Task: estimate the hybrid DFT (HSE06) result for the ordered LiBr0.5I0.5 (010) surface [Cm] (d_slab = 4.3 Å).
Answer: electron affinity 1.8 eV

Task: estimate the HSE12+SOC result for the Al2AsBi (110) surface [I-42d] (d_slab = 6.4 Å).
Answer: calculated smallest direct gap 0.597 eV